Computed values

With LAK on r2SCAN geometries, we obtain for In2O3 (space group Ia-3) with 4.17% of the O atoms replaced by F (1.9×10²¹ cm⁻³) (periodic array of neutral dopants, at the undoped r2SCAN lattice, no spin-orbit coupling) (remark: not checked against measurements) a shift of the valence band edge on doping (aligned at the host's cores) of -0.050 eV, a spectral weight kept by the valence band edge of 96 %, a share of the valence band edge on F of 0.1 %, a shift of the conduction band edge on doping (aligned at the host's cores) of -0.126 eV, a spectral weight kept by the conduction band edge of 99 % and a share of the conduction band edge on F of 0.7 %.

Calculations on Sn-doped Si3Ge (P-4m2, 3.12% of Ge sites substituted, 3.8×10²⁰ cm⁻³) (ordered alloy, periodic array of neutral dopants, at the undoped r2SCAN lattice, no spin-orbit coupling) with DFT (r2SCAN) (remark: not checked against measurements) yield a shift of the valence band edge on doping (aligned at the host's cores) of 0.016 eV, a spectral weight kept by the valence band edge of 99 %, a share of the valence band edge on Sn of 2.1 %, a shift of the conduction band edge on doping (aligned at the host's cores) of -0.004 eV, a spectral weight kept by the conduction band edge of 100 % and a share of the conduction band edge on Sn of 1.4 %.

Calculations on GaAs (F-43m) with C on 3.7% of the Ga sites (8.1×10²⁰ cm⁻³) (periodic array of neutral dopants, at the undoped r2SCAN lattice, no spin-orbit coupling) with HSE06 on r2SCAN geometries (remark: not checked against measurements; its carriers are neither clearly free nor bound) yield a shift of the valence band edge on doping (aligned at the host's cores) of -0.025 eV, a spectral weight kept by the valence band edge of 97 % and a share of the valence band edge on C of 0.5 %.

Calculations on β-Ga2O3 (C2/m) with F on 1.67% of the O sites (9.5×10²⁰ cm⁻³) (periodic array of neutral dopants, site beside 3 Ga (1 of them tetrahedral), at the undoped r2SCAN lattice, site symmetry m, no spin-orbit coupling) with DFT (r2SCAN) (remark: not checked against measurements; another form is close in energy, and other methods may prefer it) yield a shift of the valence band edge on doping (aligned at the host's cores) of -0.027 eV, a spectral weight kept by the valence band edge of 95 %, a share of the valence band edge on F of 0.1 %, a shift of the conduction band edge on doping (aligned at the host's cores) of -0.085 eV, a spectral weight kept by the conduction band edge of 99 % and a share of the conduction band edge on F of 0.5 %.